Calculations on SC16 GaAs with CHGNet 0.3.0+D3(BJ) (machine-learned potential) yield a lowest Γ-point phonon frequency excluding acoustic modes (imaginary reported as negative) of 47.63 1/cm. Calculations on Sc3PtGa2Al3 (P-62m) with PET-OMat-S (machine-learned potential) yield a lowest Γ-point phonon frequency excluding acoustic modes (imaginary reported as negative) of 110.8 1/cm. With DFT-PBEsol, we obtain for GaAgYCa (#216) a lowest Γ-point phonon frequency excluding acoustic modes (imaginary reported as negative) of 77.20 1/cm, an EPC constant λ of 0.510 and an electronic MFP λ_e (T = 300 K) of 4.574 nm. Calculations on GeSbO2I (I4mm) with DFT-PBEsol yield a lowest Γ-point phonon frequency excluding acoustic modes (imaginary reported as negative) of -52.29 1/cm, an average electronic part of the relative permittivity of 9.252 and a long-wavelength index of refraction (isotropic average) of 3.042. With DFT-PBEsol, we obtain for Cs2SrCdCl6 (Fm-3m) (+1.6% biaxial strain in the (110) plane, other dimensions held) a lowest Γ-point phonon frequency excluding acoustic modes (imaginary reported as negative) of -31.72 1/cm, an average electronic part of the relative permittivity of 2.928 and a long-wavelength index of refraction (isotropic average) of 1.711. Calculations on InHf2N (#166) with rev-vdW-DF2 yield a lowest Γ-point phonon frequency excluding acoustic modes (imaginary reported as negative) of 82.44 1/cm. Calculations on Sn2Li2NaCsS4 (#8) with DFT-PBEsol yield a lowest Γ-point phonon frequency excluding acoustic modes (imaginary reported as negative) of 15.66 1/cm, an average electronic part of the relative permittivity of 5.272 and a long-wavelength index of refraction (isotropic average) of 2.296. With r2SCAN+rVV10, we obtain for MnBa2O2Cl2 (#139) (on the lattice of Sr2MnO2Cl2) a lowest Γ-point phonon frequency excluding acoustic modes (imaginary reported as negative) of 83.74 1/cm.